Computed values

MnZn2O3 (Cm) by rigid-ion Morse (force field) => shear modulus (VRH average) 30.44 GPa, polycrystalline Young's modulus (Hill) 84.57 GPa, highest zone-center phonon frequency of the computed cell 635.0 cm⁻¹, isotropic Poisson ratio (VRH) 0.389, longitudinal acoustic velocity (polycrystalline average) 5.657 km s⁻¹, transverse sound velocity vt of the polycrystalline aggregate 2.412 km s⁻¹